Calculated properties

Si(111), with one H on each top Si atom, etch step (*Si)3SiH + NF2(g) → (*Si)3Si• + NHF2(g) (NF2• taking H), 1.15 nm² cell
functional: r2SCAN+rVV10
μ<sub>⊥</sub>(TS) − μ<sub>⊥</sub>(initial surface) per cell, positive toward the vacuum: -0.18 e Å
Hirshfeld charge at the saddle point on the Si atom taking part in the reaction: 0.04 e
Hirshfeld charge at the saddle point on the H atom taking part in the reaction: -0.03 e
Hirshfeld charge at the saddle point on the N atom taking part in the reaction: 0.10 e
change in perpendicular dipole moment per cell from the starting surface to the end of the step (positive towards the vacuum, any evolved gas removed): 0.00 e Å

α-cristobalite SiO2(101) with 4.9 Cl per nm², etch step (*O)SiCl3 + Cl2(g) → *OCl + SiCl4(g) (Cl2 breaking the last Si-O back bond; once the site has reacted with 2 HCl), 1.63 nm² cell
functional: r2SCAN+rVV10
change in perpendicular dipole moment per cell from the starting surface to the end of the step (positive towards the vacuum, any evolved gas removed): -0.01 e Å